Computed values

With SevenNet-l3i5 (machine-learned potential), we obtain for tetragonal Ba2SnGeO6 (P4/mmm, tetragonal) a lowest ω_opt(Γ) (< 0 if imaginary) of -118.7 cm^-1.
Calculations on tetragonal CHN (pressurized to 2 GPa) with rVV10 yield a lowest ω_opt(Γ) (< 0 if imaginary) of 264.0 cm^-1.
Calculations on TaPd2Cu (P4/mmm) with PET-OMat-S (machine-learned potential) yield a lowest ω_opt(Γ) (< 0 if imaginary) of 107.8 cm^-1.
With PBEsol, we obtain for tetragonal TaW3Co8 (P-4m2, tetragonal) a lowest ω_opt(Γ) (< 0 if imaginary) of -66.04 cm^-1.
With r²SCAN+D3(BJ), we obtain for C24H18N6 (P-1) (at 1.5 GPa) a lowest ω_opt(Γ) (< 0 if imaginary) of 57.31 cm^-1.
Calculations on tetragonal Fe2PtNiN (P4/mmm, tetragonal) with PBEsol yield a lowest ω_opt(Γ) (< 0 if imaginary) of 117.0 cm^-1.
With rVV10, we obtain for triclinic C18H10Te4 (P-1, triclinic) (pressurized to 4.5 GPa) a lowest ω_opt(Γ) (< 0 if imaginary) of 45.80 cm^-1.
With rVV10, we obtain for C2H2BClF3N (P-1) (at 1.5 GPa) a lowest ω_opt(Γ) (< 0 if imaginary) of 52.23 cm^-1.